Simulation summary

r²SCAN-D4//ωB97X-D3(BJ) run on homogeneous gas reaction in which TaH₃Br₂ and SiH₄ swap ligands to yield TaH₄Br and SiH₃Br (remark: not checked against measurements; the saddle lies below the separated products) finished: activation enthalpy at 298 K relative to the separated reactants on the singlet surface = 63.1 kJ mol⁻¹
PBE0-D3(BJ)//ωB97X-D3(BJ) run on reaction TaI₅(g) + SiHCl₃(g) → Ta(SiCl₃)I₄(g) + HI(g) (remark: not checked against measurements) finished: activation enthalpy at 298 K relative to the separated reactants on the singlet surface = 93.9 kJ mol⁻¹